formula  space group  functional  remark  formation energy [eV per atom]
Hf5Te8  C2/m  OFR2  doubtful: it includes the strain energy of another functional's geometry  -0.87
CdO₃Zn₂  Cc  r2SCAN meta-GGA  -  -1.46